{"formula": "S substituting for Ni at the coincidence interface of Si-terminated NiSi2(111) with Si-terminated 3C-SiC(111)", "case": "preferred site, area per solute 1.13 nm², surface cell ratio 9:13, relative rotation 13.9°, residual SiC strain 2.9% / 2.9%", "xc": "DFT-r2SCAN", "remark": "an idealized interface, with no sites tried inside the SiC", "solute-to-nearest-Si distance for the S solute [Å]": 2.11, "Bader charge on the S solute atom [e]": -1.43, "magnetic moment of the S solute (Hirshfeld) [μ_B]": 0.00, "Voronoi atomic volume of segregated S [Å3]": 15.8}